Hf4InPtN2 in P-6m2 | DFT-r2SCAN | volume per atom 16 Å³ per atom
LaCu<sub>2</sub>GeSi in I4mm, tetragonal | DFT-HSE06 | calculated energy band gap 0.0 eV